Calculated properties

Formula  Case  Functional  Cl rise (t = 11.64 fs) [Å]  Cl rise (t = 25.7 fs) [Å]  Cl rise (t = 39.38 fs) [Å]  Cl rise (t = 55.43 fs) [Å]  Cl rise (t = 73.83 fs) [Å]  Cl rise (t = 94.5 fs) [Å]
chlorinated monoclinic HfO2(-111) bearing 2.3 terminal Cl/nm² and 6.9 μ-Cl/nm²  recoil ejection of Cl from the surface, outermost Cl held by 1 Cl-Hf bond to the surface, knocked at 50° to the outward normal with a random open azimuth, 9.236 eV recoil, single trajectory, 1.31 nm² slab cell, 0 K  r2SCAN molecular dynamics  0.51  1.05  1.52  2.01  2.52  3.04